DFT results

Sc₅InGe₂ (No. 140) by r2SCAN → average atomic basin volume of scandium from Bader analysis 13.8 Å^3, average atomic basin volume of indium from Bader analysis 41.6 Å^3, average atomic basin volume of germanium from Bader analysis 29.7 Å^3
Ba₂AgGe₃ (No. 70) by r2SCAN → average atomic basin volume of barium from Bader analysis 28.5 Å^3, average atomic basin volume of silver from Bader analysis 26.5 Å^3, average atomic basin volume of germanium from Bader analysis 28.3 Å^3
CaLaCo4B4 (P4/mmm) by r2SCAN → average atomic basin volume of calcium from Bader analysis 12.9 Å^3, average atomic basin volume of lanthanum from Bader analysis 20.4 Å^3, average atomic basin volume of cobalt from Bader analysis 11.8 Å^3, average atomic basin volume of boron from Bader analysis 11.8 Å^3
C₇H₁₉Cl₂IrOP₂ (No. 7) by r2SCAN+rVV10 → average atomic basin volume of iridium from Bader analysis 17.0 Å^3, average atomic basin volume of hydrogen from Bader analysis 7.0 Å^3, average atomic basin volume of carbon from Bader analysis 12.2 Å^3, average atomic basin volume of phosphorus from Bader analysis 9.3 Å^3, average atomic basin volume of oxygen from Bader analysis 20.6 Å^3, average atomic basin volume of chlorine from Bader analysis 31.5 Å^3